Relaxed structures from a DFT study of the aqueous cleavage of the Si-O bond of SiF3-OTi(OH)3 (a cluster model of a silicate of Ti) by HF with H3O⁺; 3 further explicit waters, its parts already together

They can include metastable forms and fragments. Learned potentials proposed many of the starting structures.

The reactants' complex (4 F, 13 H, 8 O, 1 Si and 1 Ti atoms, charge +1, singlet), relaxed in B3LYP-D4 in a continuum of water:
27
pbc="F F F"
O 1.877 -0.929 -1.916
Ti 0.833 -1.328 -0.119
O 2.191 -0.114 0.876
O 1.54 -2.774 0.122
O -0.443 -1.174 1.303
Si -1.552 -0.701 2.29
F -1.912 -1.774 3.41
F -1.166 0.626 3.093
F -2.943 -0.361 1.581
F 1.302 1.621 -2.642
O -2.52 0.214 -1.285
O 0.939 2.11 1.633
O -0.77 -1.81 -1.371
O -0.01 1.06 -0.695
H 2.787 -1.257 -1.996
H 2.786 -0.524 1.525
H 0.712 1.477 -1.83
H -3.154 0.128 -0.554
H -3.035 0.5 -2.056
H 0.374 2.018 2.418
H 1.838 0.733 1.269
H 1.845 -0.036 -2.328
H 1.4 2.959 1.731
H -0.59 -2.136 -2.267
H -1.495 -1.129 -1.435
H -0.98 0.979 -0.854
H 0.145 1.621 0.101

The products' complex (4 F, 13 H, 8 O, 1 Si and 1 Ti atoms, charge +1, singlet), relaxed in B3LYP-D4 in a continuum of water:
27
pbc="F F F"
O -1.811 -0.618 2.122
Ti -1.779 0.048 0.17
O 0.342 0.905 0.88
O -0.682 -1.655 -0.301
O -3.268 -0.421 -0.258
Si 2.593 -0.196 -2.24
F 2.616 -0.749 -3.771
F 3.603 -0.902 -1.176
F 1.41 -1.372 -1.863
F 3.753 0.961 -2.615
O -2.285 1.971 0.81
O 0.649 -0.827 3.051
O -1.132 0.844 -1.618
O 1.508 0.98 -1.737
H -2.45 -1.296 2.395
H 0.983 0.919 0.144
H -1.167 -2.429 -0.632
H -1.657 2.467 1.362
H 0.851 -0.506 3.944
H -1.566 0.583 -2.446
H -3.183 2.18 1.119
H -0.938 -0.79 2.585
H 1.084 -1.693 2.981
H 0.727 0.351 1.59
H -0.145 0.901 -1.782
H 1.822 1.892 -1.845
H 0.123 -1.549 -0.87

An intermediate (4 F, 13 H, 8 O, 1 Si and 1 Ti atoms, charge +1, singlet), relaxed in B3LYP-D4 in a continuum of water:
27
pbc="F F F"
O 2.015 -0.275 0.322
Ti 0.018 -0.831 0.454
O -0.055 0.166 -1.447
O 0.2 -2.033 1.768
O -0.29 0.65 1.373
Si -0.091 2.265 1.701
F -0.084 3.373 0.511
F -1.773 2.46 1.865
F 1.604 2.1 1.536
F 0.115 2.785 3.226
O 0.563 -2.42 -0.879
O -3.461 0.835 0.427
O -1.933 -1.179 0.037
O 2.5 0.006 -2.305
H 2.395 -0.211 -0.595
H 0.788 0.179 -1.966
H 0.346 -2.993 1.736
H -2.928 1.449 0.976
H 1.032 -3.204 -0.548
H -0.771 -0.063 -2.062
H 0.908 -2.238 -1.769
H 2.137 0.604 0.747
H -2.588 -0.398 0.169
H -2.189 -1.679 -0.755
H 2.999 0.773 -2.629
H 2.787 -0.744 -2.851
H -4.243 0.622 0.96

An intermediate (4 F, 13 H, 8 O, 1 Si and 1 Ti atoms, charge +1, singlet), relaxed in B3LYP-D4 in a continuum of water:
27
pbc="F F F"
O 0.228 -1.902 -1.232
Ti -0.514 -0.749 0.254
O -1.66 0.3 -0.73
O -1.06 0.048 2.119
O 0.771 0.384 0.235
Si 1.361 2.047 0.301
F 0.387 2.281 1.69
F 2.697 1.644 1.209
F 2.164 1.777 -1.169
F 1.717 3.675 0.25
O 0.356 -2.261 1.504
O 1.984 -0.592 -2.557
O -2.19 -2.092 0.516
O -0.192 2.501 -0.762
H -0.345 -2.474 -1.768
H -0.886 1.783 -0.835
H -0.675 0.951 2.205
H 1.14 -2.724 1.163
H 2.049 0.27 -2.09
H -3.11 -1.792 0.434
H 0.55 -2.026 2.428
H 0.91 -1.428 -1.836
H 1.731 -0.374 -3.468
H -2.591 0.125 -0.938
H -2.174 -2.78 1.202
H -0.647 3.317 -0.492
H -1.999 0.093 2.365

An intermediate (4 F, 13 H, 8 O, 1 Si and 1 Ti atoms, charge +1, singlet), relaxed in B3LYP-D4 in a continuum of water:
27
pbc="F F F"
O 1.04 -1.045 -1.621
Ti 0.143 -0.436 0.135
O -1.035 0.808 -0.897
O -0.94 -0.158 1.84
O 1.262 0.802 0.257
Si 2.124 2.259 -0.619
F 1.844 3.188 0.761
F 3.563 1.666 0.025
F 2.302 1.196 -1.967
F 2.907 3.505 -1.421
O 1.173 -1.943 1.113
O -2.986 -1.808 1.724
O -1.258 -2.008 -0.375
O 0.534 2.689 -1.274
H 0.536 -1.456 -2.343
H -1.634 0.527 -1.607
H -1.779 -0.695 1.956
H 1.847 -1.727 1.779
H -3.885 -1.452 1.628
H -2.029 -2.104 0.236
H 0.727 -2.761 1.395
H 1.578 -0.297 -1.988
H -3.057 -2.523 2.377
H -0.471 1.666 -1.161
H -1.588 -2.116 -1.282
H 0.171 3.481 -0.85
H -1.09 0.741 2.18

An intermediate (4 F, 13 H, 8 O, 1 Si and 1 Ti atoms, charge +1, singlet), relaxed in B3LYP-D4 in a continuum of water:
27
pbc="F F F"
O -1.821 -2.245 -0.754
Ti -0.677 -1.49 0.111
O -0.136 -3.216 1.153
O 0.893 -1.663 -1.231
O -0.916 0.435 -0.496
Si -0.84 2.147 0.094
F -0.674 3.755 0.497
F 0.57 1.761 0.95
F -1.791 1.77 1.444
F -2.172 2.478 -0.864
O 1.178 -0.745 1.459
O 2.184 0.644 -1.637
O -1.774 -0.884 1.815
O 0.261 2.454 -1.419
H -1.496 0.413 -1.276
H -0.419 -4.097 0.858
H 1.426 -0.832 -1.399
H 1.078 -0.96 2.399
H 2.865 0.777 -0.955
H -1.907 0.094 1.847
H 1.121 0.234 1.408
H 1.026 1.81 -1.53
H 2.66 0.674 -2.483
H 0.687 -3.316 1.659
H -2.648 -1.291 1.935
H 0.621 3.355 -1.491
H 0.698 -2.059 -2.096

An intermediate (4 F, 13 H, 8 O, 1 Si and 1 Ti atoms, charge +1, singlet), relaxed in B3LYP-D4 in a continuum of water:
27
pbc="F F F"
O 1.944 1.266 -0.388
Ti 0.368 1.426 0.944
O -1.477 1.282 1.867
O -0.501 2.799 -0.385
O -0.759 -0.075 -0.671
Si -2.209 -0.825 -1.013
F -2.724 -2.083 -0.113
F -1.482 -1.881 -2.102
F -3.202 -0.281 -2.186
F -3 0.236 0.082
O 0.912 -0.34 1.805
O 1.201 -2.612 0.501
O 1.035 2.479 1.971
O 1.634 -0.984 -1.648
H 2.835 1.476 -0.065
H -2.205 0.925 1.295
H -0.073 3.658 -0.538
H 1.833 -3.222 0.915
H 0.376 -3.118 0.41
H -1.82 2.045 2.361
H 1.002 -1.215 1.315
H 1.997 0.429 -0.94
H 1.533 -0.347 2.551
H -0.01 -0.454 -1.188
H -0.798 2.465 -1.249
H 1.658 -1.741 -1.019
H 1.934 -1.305 -2.511
